compound, case, method, remark, "Ag 3d5/2 BE (vs. EF, one-point calibration to experiment) [eV]", Ag 3d5/2 CLS relative to the substrate component [eV]
adsorbate-free Ag(111), "surface Ag atom (bonded to 9 Ag, and to Cl and Mo of the adsorbate; level with the adsorbate-free surface's top heavy atom) beside the adsorbed product of the step MoCl5 → MoCl4* + Cl*, surface coverage 0.87 nm⁻²", RPBE ΔSCF on r²SCAN+rVV10 geometries, "its lab check passed, but had no case like this; may be in another magnetic state; the product may have lower forms", 367.17, -1.14